Calculated properties

LiMgInO₃ in Imm2, orthorhombic
functional: r2SCAN+rVV10
heat of formation: -2.34 eV per atom

In2VO5 in Pnma
functional: DFT-r2SCAN
heat of formation: -2.14 eV per atom

K₂AuI in P2₁/m, monoclinic
functional: r2SCAN+rVV10
heat of formation: -0.94 eV per atom

In₄GeS₄ in Pa3̄, cubic
functional: DFT-r2SCAN
heat of formation: -0.64 eV per atom

Sc2Sn2O7 in Pmmn
functional: r2SCAN+rVV10
heat of formation: -2.71 eV per atom

WPd₇₂Si₂₃ in P1, triclinic
functional: DFT-r2SCAN
heat of formation: -0.57 eV per atom

Sr2CuSi in R3m
functional: DFT-r2SCAN
heat of formation: -0.35 eV per atom

CdAs₂O₆ in P3̄1m, trigonal
functional: DFT-r2SCAN
heat of formation: -1.41 eV per atom

BaCN₂ in I4/mcm, tetragonal
functional: DFT-r2SCAN
heat of formation: -0.94 eV per atom
experiment: BaCN2 (phase not stated): formation enthalpy = -63.6 kcal/mol, or -0.689 eV/atom (298 K)

Zr₂AlGe in P2₁/m, monoclinic
functional: DFT-r2SCAN
heat of formation: -0.76 eV per atom

Cu₃BSe₄ in I4̄2m, tetragonal
functional: r2SCANh
heat of formation: -0.23 eV per atom

In₈BiAs₇ in F4̄3m, cubic
functional: DFT-PBEsol
heat of formation: -0.14 eV per atom

MgTe₂O₅ in Pbcn, orthorhombic
functional: r2SCAN+rVV10
heat of formation: -1.66 eV per atom

Y₃ZnN in Pm3̄m, cubic
functional: DFT-r2SCAN
heat of formation: -0.92 eV per atom

MnPdF₆ in R3̄, rhombohedral
functional: r2SCAN+rVV10
heat of formation: -2.25 eV per atom

Ba₂Ni₅Ge₄ in C2/m, monoclinic
functional: r2SCAN+rVV10
heat of formation: -0.48 eV per atom

FeCo₅ in Cmmm, orthorhombic
functional: DFT-r2SCAN
heat of formation: -0.01 eV per atom

CdClF in R3̄m, rhombohedral
functional: r2SCAN+rVV10
heat of formation: -1.98 eV per atom

MnGe₂Se₄ in Cm, monoclinic
functional: r2SCAN+rVV10
heat of formation: -0.41 eV per atom

patronite VS4 in C2/c
functional: r2SCAN+rVV10
heat of formation: -0.66 eV per atom

Zn3BeTe4 in I-42m
functional: DFT-r2SCAN
heat of formation: -0.54 eV per atom

BaAl₂GeS₆ in P1, triclinic
functional: DFT-r2SCAN
heat of formation: -1.33 eV per atom

CuHg₂AlTe₄ in Pmn2₁, orthorhombic
functional: DFT-r2SCAN
heat of formation: -0.31 eV per atom

Zr4PdCd in P4/mmm
functional: DFT-PBEsol
heat of formation: -0.31 eV per atom